Relaxed structures from a DFT study of O on S's site at the perfect screw dislocation in ZnS (F-43m)

They can include metastable forms and reference structures, such as a clean host or a free molecule. Learned potentials proposed many of the starting structures, and made any amorphous part.

The defect in the dipole's cell (OS287Zn288, charge +1), relaxed in r2SCAN:
576
Lattice="20.1315 -18.6379 1.9058 19.5898 18.6379 -1.9058 0 0 15.2456" pbc="T T T"
S 11.767 8.879 -0.847
Zn 27.189 9.744 -0.75
S 16.171 5.773 -0.588
S 22.78 5.858 -0.563
S 24.983 8.975 -0.608
Zn 13.966 9.638 -0.611
Zn 18.364 6.577 -0.526
S 18.37 8.908 -0.501
Zn 20.562 9.712 -0.497
S 13.981 11.958 -0.496
S 20.554 12.042 -0.359
Zn 16.155 12.772 -0.357
Zn 22.745 12.841 -0.415
S 22.698 15.169 -0.183
S 16.123 15.096 -0.095
Zn 18.293 15.908 -0.084
S 1.881 -0.376 0.178
Zn 4.061 0.432 0.224
Zn 37.173 0.354 0.27
Zn 11.907 -2.748 0.388
S 34.989 -0.456 0.37
S 8.466 -0.349 0.412
S 4.034 2.756 0.447
Zn 32.73 3.442 0.638
Zn 6.224 3.54 0.62
Zn 30.565 0.319 0.675
S 6.231 5.868 0.668
S 29.852 -3.551 0.798
S 30.527 2.664 0.821
S 32.718 5.781 0.785
Zn 8.441 6.607 0.893
Zn 29.722 -5.834 0.983
Zn 28.303 6.611 1.003
Zn 10.665 9.667 1.037
Zn 9.793 -5.763 1.129
S 10.657 2.675 1.065
S 28.294 8.946 1.127
Zn 10.63 0.349 1.155
Zn 26.089 3.535 1.169
S 12.864 5.762 1.152
S 26.092 5.862 1.19
S 7.592 -6.558 1.314
S 28.3 -0.258 1.261
Zn 12.867 3.429 1.273
Zn 15.064 6.541 1.307
Zn 21.668 6.62 1.349
S 15.072 8.869 1.305
Zn 23.87 9.744 1.316
S 9.802 -3.431 1.363
S 17.284 2.68 1.43
S 23.894 2.757 1.383
S 19.476 5.817 1.382
S 21.673 8.95 1.398
Zn 17.262 9.672 1.407
Zn 23.896 0.437 1.548
Zn 19.473 3.487 1.455
S 17.259 12.001 1.542
S 23.862 12.075 1.467
Zn 5.291 -2.66 1.645
S 15.119 -0.464 1.551
Zn 17.3 0.351 1.621
Zn 19.444 12.808 1.565
Zn 28.148 -2.495 1.653
S 21.722 -0.38 1.655
Zn 31.788 -2.826 1.829
S 19.401 15.135 1.8
Zn 21.582 15.943 1.756
S 19.636 -3.514 2.007
Zn 21.808 -2.698 1.973
S 26.16 -3.464 2.054
Zn 15.239 -2.768 2.051
S 5.167 -0.354 2.112
S 38.306 -0.409 2.145
Zn 0.769 0.397 2.107
Zn 19.752 -15.154 2.326
S 17.517 -6.639 2.336
S 24.14 -6.567 2.341
Zn 19.704 -5.841 2.267
S 13.072 -3.562 2.298
Zn 33.85 0.31 2.322
Zn 7.337 0.452 2.321
S 17.559 -15.953 2.377
S 19.749 -12.821 2.43
Zn 21.945 -12.026 2.441
S 21.949 -9.691 2.42
Zn 17.528 -8.971 2.443
Zn 26.355 -5.816 2.445
Zn 15.331 -12.088 2.533
Zn 24.148 -8.905 2.488
Zn 13.102 -5.877 2.549
S 31.661 -0.505 2.515
S 33.836 2.655 2.517
S 7.337 2.769 2.537
S 15.332 -9.755 2.578
S 28.577 -9.698 2.693
Zn 31.615 6.583 2.716
Zn 29.426 3.485 2.762
S 9.549 5.808 2.83
Zn 10.906 -8.921 2.863
S 30.807 -6.655 2.922
Zn 9.541 3.475 2.928
S 29.411 5.819 2.882
S 10.902 -6.585 2.988
Zn 11.76 6.55 3.037
S 11.765 8.877 2.971
S 27.193 2.81 3.078
Zn 24.982 6.644 3.113
Zn 27.19 9.744 3.06
S 11.799 -0.524 3.208
Zn 27.149 0.509 3.179
S 13.972 2.642 3.209
S 16.172 5.772 3.225
S 22.784 5.855 3.244
S 24.985 8.974 3.199
Zn 13.963 9.645 3.201
Zn 32.993 -5.884 3.301
Zn 6.473 -5.783 3.253
Zn 16.167 3.44 3.32
Zn 22.779 3.528 3.29
Zn 18.365 6.577 3.286
S 18.37 8.908 3.312
Zn 20.562 9.711 3.315
S 13.965 11.968 3.312
Zn 8.583 -2.619 3.427
Zn 13.975 0.302 3.413
S 20.591 2.722 3.366
Zn 22.745 12.84 3.398
S 6.417 -3.446 3.503
S 24.997 -0.334 3.476
Zn 20.605 0.396 3.544
S 20.553 12.041 3.455
Zn 16.145 12.773 3.455
S 18.427 -0.419 3.551
S 22.694 15.169 3.634
S 32.996 -3.581 3.66
Zn 35.145 -2.768 3.74
S 16.119 15.097 3.725
Zn 18.291 15.908 3.732
S 22.891 -3.484 3.918
Zn 18.523 -2.737 3.891
Zn 25.03 -2.633 3.903
S 16.351 -3.549 3.973
S 1.883 -0.376 3.99
Zn 4.062 0.432 4.036
Zn 37.184 0.358 4.081
S 20.867 -15.913 4.219
S 20.817 -6.604 4.19
Zn 16.405 -5.872 4.238
Zn 23.009 -5.814 4.218
Zn 11.909 -2.747 4.2
S 35 -0.45 4.18
S 8.466 -0.349 4.225
Zn 16.443 -15.191 4.303
Zn 23.057 -15.114 4.263
S 23.056 -12.783 4.35
Zn 18.637 -12.064 4.343
S 18.638 -9.73 4.348
Zn 20.833 -8.938 4.318
S 4.034 2.756 4.259
S 16.441 -12.856 4.425
S 25.262 -9.664 4.413
S 14.217 -6.653 4.443
S 27.481 -6.557 4.404
Zn 6.224 3.541 4.432
Zn 25.255 -11.998 4.465
Zn 14.222 -8.981 4.497
Zn 30.563 0.339 4.492
Zn 32.733 3.452 4.45
S 6.23 5.869 4.48
Zn 27.473 -8.9 4.567
S 29.848 -3.555 4.634
S 30.526 2.679 4.632
S 32.719 5.788 4.597
S 12.015 -9.72 4.739
Zn 8.441 6.608 4.705
Zn 29.706 -5.834 4.802
Zn 28.305 6.62 4.816
Zn 9.794 -5.763 4.94
S 10.657 2.676 4.879
S 28.296 8.954 4.939
Zn 10.662 9.67 4.855
Zn 10.631 0.35 4.967
Zn 26.074 3.573 5
S 12.862 5.767 4.969
S 26.088 5.891 5.01
S 7.593 -6.557 5.124
S 28.294 -0.245 5.065
Zn 12.867 3.433 5.087
Zn 15.063 6.544 5.118
S 15.069 8.873 5.116
Zn 23.874 9.74 5.126
S 9.804 -3.43 5.174
S 17.288 2.678 5.242
S 23.887 2.77 5.2
S 19.48 5.814 5.192
Zn 21.674 6.617 5.159
S 21.677 8.947 5.207
Zn 17.26 9.674 5.22
Zn 19.478 3.484 5.266
S 23.865 12.072 5.277
Zn 28.129 -2.484 5.436
S 15.123 -0.464 5.363
Zn 17.305 0.349 5.433
Zn 23.878 0.453 5.37
S 17.253 12.003 5.354
Zn 19.439 12.809 5.377
Zn 5.288 -2.659 5.459
S 21.712 -0.377 5.471
Zn 31.779 -2.814 5.644
S 19.388 15.135 5.621
Zn 21.572 15.942 5.571
S 19.618 -3.516 5.822
Zn 21.781 -2.694 5.795
S 26.145 -3.455 5.859
Zn 15.244 -2.768 5.864
S 5.167 -0.353 5.925
Zn 0.771 0.398 5.919
S 38.309 -0.408 5.958
Zn 19.756 -15.151 6.138
S 17.514 -6.639 6.149
Zn 19.701 -5.842 6.082
S 13.076 -3.56 6.11
Zn 33.856 0.315 6.129
Zn 7.336 0.454 6.134
S 17.564 -15.949 6.188
S 19.751 -12.819 6.242
S 21.947 -9.69 6.232
S 24.133 -6.565 6.152
Zn 15.333 -12.084 6.346
Zn 21.946 -12.025 6.253
Zn 17.528 -8.97 6.257
Zn 24.146 -8.904 6.301
Zn 26.344 -5.809 6.257
S 31.663 -0.498 6.32
S 33.839 2.659 6.327
S 7.337 2.772 6.35
S 15.331 -9.751 6.391
Zn 13.104 -5.875 6.361
S 28.576 -9.697 6.505
Zn 31.617 6.587 6.528
Zn 29.425 3.492 6.575
S 9.548 5.815 6.644
Zn 10.909 -8.916 6.675
S 30.797 -6.651 6.741
Zn 9.541 3.481 6.74
S 29.411 5.825 6.695
S 10.904 -6.582 6.799
S 11.756 8.895 6.796
S 27.191 2.823 6.891
Zn 11.757 6.565 6.852
Zn 24.981 6.65 6.939
Zn 27.192 9.746 6.874
S 11.8 -0.524 7.019
Zn 27.139 0.525 6.982
S 13.974 2.641 7.019
S 16.174 5.772 7.034
S 24.985 8.978 7.016
Zn 13.961 9.647 7.013
Zn 32.983 -5.88 7.117
Zn 6.475 -5.783 7.063
Zn 16.169 3.44 7.129
Zn 22.778 3.532 7.112
S 22.784 5.858 7.061
Zn 18.367 6.575 7.094
S 18.373 8.906 7.119
Zn 20.565 9.709 7.123
S 13.961 11.97 7.121
Zn 8.585 -2.618 7.237
Zn 13.976 0.301 7.223
S 20.591 2.723 7.182
Zn 22.747 12.839 7.206
S 6.419 -3.447 7.313
S 24.992 -0.325 7.287
S 20.556 12.039 7.262
Zn 16.14 12.776 7.268
S 18.428 -0.418 7.367
Zn 20.607 0.398 7.366
S 22.698 15.168 7.441
S 32.979 -3.575 7.476
Zn 35.134 -2.767 7.557
S 16.081 15.098 7.557
Zn 18.262 15.905 7.552
S 22.877 -3.483 7.729
Zn 18.525 -2.735 7.715
Zn 25.008 -2.625 7.706
S 16.354 -3.548 7.789
S 1.88 -0.375 7.805
Zn 4.06 0.434 7.849
Zn 37.183 0.359 7.892
S 20.869 -15.912 8.032
S 20.817 -6.603 8.003
Zn 23.009 -5.812 8.034
Zn 11.91 -2.747 8.011
S 34.998 -0.448 7.989
S 8.466 -0.348 8.036
Zn 16.446 -15.188 8.114
Zn 23.059 -15.113 8.075
Zn 20.835 -8.936 8.132
Zn 16.406 -5.871 8.052
S 4.035 2.759 8.072
S 16.443 -12.853 8.236
S 23.057 -12.782 8.162
Zn 18.64 -12.062 8.155
S 18.64 -9.729 8.16
S 25.26 -9.662 8.224
S 27.473 -6.555 8.212
Zn 6.225 3.547 8.244
Zn 25.256 -11.996 8.277
Zn 14.223 -8.979 8.31
S 14.218 -6.651 8.255
Zn 30.57 0.341 8.298
Zn 32.735 3.453 8.261
S 6.233 5.876 8.292
Zn 27.47 -8.896 8.377
S 30.528 2.68 8.441
S 32.721 5.789 8.408
Zn 8.442 6.621 8.518
S 12.016 -9.717 8.551
Zn 29.697 -5.846 8.626
S 29.83 -3.567 8.565
Zn 28.305 6.616 8.632
S 10.658 2.677 8.689
Zn 10.655 9.707 8.683
Zn 9.795 -5.762 8.752
Zn 10.631 0.35 8.778
Zn 26.083 3.557 8.831
S 12.866 5.764 8.775
S 26.091 5.879 8.829
S 28.296 8.951 8.753
S 7.594 -6.556 8.936
S 28.296 -0.23 8.852
Zn 12.868 3.431 8.895
Zn 15.065 6.543 8.927
S 15.074 8.872 8.922
Zn 23.872 9.744 8.941
S 9.804 -3.43 8.985
S 23.891 2.768 9.018
S 19.478 5.816 9.004
Zn 21.671 6.62 8.973
S 21.676 8.949 9.019
Zn 17.264 9.672 9.026
S 17.286 2.679 9.053
Zn 19.475 3.487 9.078
S 23.864 12.075 9.089
Zn 28.074 -2.454 9.193
S 15.121 -0.464 9.174
Zn 17.302 0.351 9.245
Zn 23.891 0.45 9.197
S 17.26 12.001 9.158
Zn 19.444 12.806 9.184
Zn 5.291 -2.659 9.268
S 21.722 -0.376 9.29
S 19.397 15.133 9.42
Zn 21.578 15.943 9.376
Zn 31.79 -2.801 9.461
S 19.635 -3.511 9.642
Zn 21.806 -2.693 9.629
S 26.123 -3.453 9.652
Zn 15.241 -2.768 9.677
S 5.167 -0.353 9.735
Zn 0.765 0.398 9.732
S 38.3 -0.41 9.773
Zn 19.705 -5.838 9.896
S 13.074 -3.56 9.922
Zn 33.857 0.318 9.939
Zn 7.336 0.454 9.944
S 17.565 -15.948 9.999
Zn 19.758 -15.149 9.95
S 21.954 -9.686 10.045
S 17.517 -6.637 9.962
S 24.142 -6.559 9.965
S 19.754 -12.817 10.054
Zn 21.95 -12.021 10.066
Zn 17.53 -8.968 10.069
Zn 24.153 -8.897 10.116
Zn 26.356 -5.802 10.078
S 31.666 -0.494 10.129
S 33.839 2.659 10.138
Zn 15.335 -12.082 10.158
S 15.333 -9.75 10.203
Zn 13.104 -5.875 10.173
S 7.337 2.772 10.16
S 28.578 -9.681 10.317
Zn 31.615 6.58 10.342
Zn 29.428 3.478 10.392
Zn 10.908 -8.918 10.488
Zn 9.541 3.48 10.55
S 9.55 5.814 10.451
S 29.411 5.812 10.508
S 10.903 -6.583 10.612
S 30.782 -6.607 10.584
S 11.77 8.881 10.591
S 27.205 2.777 10.715
Zn 11.761 6.555 10.657
Zn 27.19 9.745 10.686
S 11.799 -0.524 10.83
Zn 27.18 0.467 10.823
S 13.973 2.64 10.829
S 16.173 5.772 10.845
Zn 24.979 6.649 10.751
S 24.983 8.977 10.828
Zn 13.969 9.647 10.82
Zn 32.982 -5.886 10.926
Zn 6.475 -5.783 10.875
Zn 16.167 3.44 10.941
Zn 22.775 3.533 10.924
S 22.781 5.859 10.873
Zn 18.365 6.577 10.907
S 18.372 8.908 10.931
Zn 20.563 9.711 10.936
S 13.974 11.967 10.927
Zn 8.585 -2.618 11.047
Zn 13.974 0.301 11.034
S 20.588 2.725 10.993
Zn 22.747 12.841 11.018
S 6.419 -3.446 11.124
S 25.014 -0.335 11.109
S 20.556 12.041 11.074
Zn 16.151 12.77 11.074
S 18.427 -0.417 11.178
Zn 20.604 0.4 11.176
S 32.892 -3.592 11.327
S 16.11 15.094 11.338
S 22.698 15.169 11.25
Zn 18.282 15.907 11.348
Zn 35.061 -2.779 11.394
Zn 18.524 -2.734 11.525
S 16.353 -3.548 11.6
S 22.93 -3.473 11.558
Zn 25.088 -2.633 11.563
S 1.88 -0.376 11.614
Zn 37.167 0.349 11.707
Zn 4.06 0.434 11.658
S 20.869 -15.911 11.844
S 20.825 -6.598 11.815
Zn 23.018 -5.805 11.846
Zn 11.908 -2.747 11.823
S 34.978 -0.458 11.807
S 8.466 -0.348 11.846
Zn 16.447 -15.188 11.925
Zn 23.06 -15.106 11.887
Zn 20.838 -8.932 11.942
Zn 16.405 -5.871 11.863
S 4.035 2.759 11.882
S 16.444 -12.854 12.048
S 23.066 -12.773 11.973
Zn 18.64 -12.061 11.966
S 18.643 -9.727 11.972
S 25.288 -9.637 12.035
S 27.541 -6.482 12.02
Zn 25.266 -11.976 12.088
Zn 14.222 -8.982 12.122
S 14.217 -6.653 12.067
Zn 30.57 0.316 12.125
Zn 32.732 3.439 12.077
Zn 6.225 3.547 12.053
S 6.234 5.876 12.101
Zn 27.501 -8.836 12.187
S 32.718 5.777 12.22
S 30.528 2.654 12.257
Zn 8.442 6.621 12.324
S 12.015 -9.722 12.363
Zn 28.304 6.612 12.442
Zn 29.775 -5.617 12.451
S 10.658 2.676 12.499
Zn 10.667 9.688 12.467
Zn 9.794 -5.763 12.564
S 28.353 -0.427 12.647
Zn 10.63 0.35 12.589
Zn 26.083 3.55 12.63
S 12.866 5.762 12.585
S 26.09 5.872 12.636
S 28.295 8.947 12.563
S 7.593 -6.557 12.748
O 29.932 -3.716 12.709
Zn 12.868 3.429 12.707
Zn 15.064 6.542 12.739
S 15.074 8.871 12.735
S 9.803 -3.43 12.797
S 23.889 2.765 12.826
S 19.476 5.817 12.816
Zn 21.668 6.62 12.785
S 21.674 8.95 12.832
Zn 17.263 9.672 12.84
Zn 23.87 9.744 12.752
S 17.284 2.68 12.864
Zn 19.473 3.488 12.89
S 23.863 12.075 12.901
S 15.12 -0.464 12.985
Zn 23.89 0.447 13.001
S 17.261 12.001 12.971
Zn 19.445 12.808 12.996
Zn 5.291 -2.659 13.079
Zn 28.434 -2.706 13.075
S 21.72 -0.376 13.097
Zn 17.301 0.351 13.056
S 19.4 15.134 13.229
Zn 21.581 15.943 13.187
Zn 31.612 -2.97 13.305
S 19.635 -3.512 13.449
Zn 21.804 -2.695 13.427
S 26.295 -3.449 13.466
Zn 15.24 -2.768 13.487
S 5.167 -0.353 13.546
Zn 0.765 0.396 13.542
S 38.302 -0.411 13.581
Zn 19.705 -5.839 13.705
S 13.073 -3.562 13.733
S 17.558 -15.956 13.812
Zn 19.751 -15.154 13.761
S 17.518 -6.638 13.773
S 24.154 -6.559 13.773
Zn 33.813 0.271 13.759
Zn 7.336 0.454 13.755
S 19.752 -12.82 13.865
Zn 21.948 -12.022 13.875
S 21.957 -9.686 13.854
Zn 17.528 -8.97 13.879
Zn 24.157 -8.898 13.921
Zn 26.363 -5.8 13.873
Zn 15.331 -12.088 13.97
S 15.332 -9.755 14.014
Zn 13.102 -5.877 13.984
S 31.629 -0.576 13.953
S 33.825 2.628 13.952
S 7.336 2.771 13.97
S 28.582 -9.682 14.122
Zn 29.425 3.47 14.198
Zn 31.613 6.577 14.151
Zn 10.907 -8.92 14.299
S 9.548 5.813 14.261
S 29.409 5.806 14.317
S 10.902 -6.585 14.423
S 30.823 -6.638 14.351
Zn 9.54 3.479 14.36
S 27.208 2.742 14.493
Zn 11.759 6.553 14.468
S 11.798 -0.525 14.641
Zn 27.199 0.421 14.564
S 13.972 2.64 14.642
Zn 24.978 6.646 14.556
Zn 6.474 -5.783 14.687
Zn 22.774 3.531 14.732
Zn 33.006 -5.893 14.75
Zn 13.974 0.301 14.846
S 20.587 2.724 14.804
Zn 16.166 3.44 14.753
S 6.418 -3.446 14.935
Zn 8.584 -2.618 14.859
S 25.019 -0.352 14.899
S 18.425 -0.417 14.988
Zn 20.603 0.399 14.984
S 32.988 -3.592 15.091
Zn 35.132 -2.773 15.172
S 22.935 -3.482 15.344
Zn 18.523 -2.735 15.332
Zn 25.095 -2.654 15.309
S 16.352 -3.549 15.409
S 20.825 -6.602 15.623
S 20.866 -15.914 15.654
Zn 16.431 -15.204 15.737
Zn 23.057 -15.114 15.697
Zn 16.404 -5.872 15.673
Zn 23.02 -5.812 15.652
S 23.058 -12.782 15.784
Zn 18.634 -12.068 15.776
S 18.64 -9.732 15.782
S 25.266 -9.662 15.847
Zn 20.836 -8.937 15.751
S 27.49 -6.555 15.835
S 16.438 -12.865 15.859
Zn 25.256 -11.996 15.899
Zn 14.22 -8.983 15.932
S 14.216 -6.655 15.878
Zn 27.477 -8.894 16
S 12.014 -9.725 16.173
